Calculations on one impact of a neutral 25 eV Ne atom on GaN(0001), with three Cl for every four top Ga atoms (incident along the normal, on a line that passes 1.42 Å from Cl 1.8 Å above the top and 0.16 Å from Ga 0.1 Å below the top, slab at 0 K, at the moment of the greatest force on the projectile) with r2SCAN+rVV10 on r2SCAN geometries (remark: not checked against measurements; one trajectory, not a mean) yield a potential energy V (zero for the slab at rest with the projectile far away) of 10.10 eV.

With PBE0-D3(BJ)//ωB97X-D3(BJ), we obtain for the gas-phase DI process e⁻ + W(CO)4(NH3) → 2e⁻ + W(CO)3(NH3)⁺ + CO (remark: not checked against measurements) a 0 K thermochemical limit for the reaction of 9.22 eV.

Calculations on GaN:Yb (33.3 cat%), layered hexagonal structure with the layers fixed flat (0 GPa, Ga32Yb16N48 quasirandom supercell, single configuration) with HSE06 on r2SCAN+rVV10 geometries (remark: not checked against measurements; 4f levels left out) yield a VBM relative to wurtzite, aligned at the anions of 0.83 eV and a conduction-band offset relative to the wurtzite phase, aligned at the anions of -0.08 eV.

With ωB97X-D3(BJ), we obtain for gaseous Hf(NMe2)2(OH) (name: bis(dimethylamido)(hydroxo)hafnium) a zero-point energy E_ZP of 4.779 eV.